ordered Cd0.8Zn0.2O (space group Cmc21), temperature: 300 by PET-OMAD, anharmonic (SCPH), on a structure that the potential relaxed and DFT didn't → lowest static mode wavenumber in the superlattice at 300 K from SCPH using a machine-learned force field 26 cm^-1, static frequency of the softest cell-doubling mode at 300 K (SCPH, machine-learned potential) 30 cm^-1, degree of anharmonicity at 300 K with zero-point vibrations included (SCPH, ML potential) 0.30, F_vib(300 K, SCPH, MLIP) 0.9 meV per atom, temperature above which the structure is dynamically stable by SCPH with a machine-learning interatomic potential 0.0 K, anharmonicity score at 300 K for classical nuclei from SCPH with an ML potential 0.28